Simulation summary

When ordered AuIn0.5Ga0.5 (space group #11) is calculated with r2SCAN+rVV10, the volume is 19.3 Å³/atom.